{"compound": "Cl diffusion along the Σ3 (110) twist grain boundary in bcc Mo", "method": "r2SCAN", "remark": "this method missed its lab check", "Em(Cl_Mo–V_Mo) along [1-12] [eV]": 1.98, "Em(Cl_Mo–V_Mo) along [1-1-1] [eV]": 1.65, "Em(Cl_i) along [1-12], interstitial or interstitialcy [eV]": 1.24, "Em(Cl_i) along [1-1-1], interstitial or interstitialcy [eV]": 1.27}